formula	method	remark	activation energy Q for diffusion parallel to [001], incl. any defect formation [eV]
Zn diffusion along the Σ5 (310)[001] symmetric tilt grain boundary in fcc Cu	RPBE	the same calculation in r2SCAN missed its lab check	0.72